Calculated properties

At the r2SCAN level, the (001) surface plane of ThAu₂Ge₂ (I4/mmm) (outermost layer a half-occupied layer of Au, subsurface Ge) shows a direction-averaged surface stress (tensile positive) of 1.0 N/m.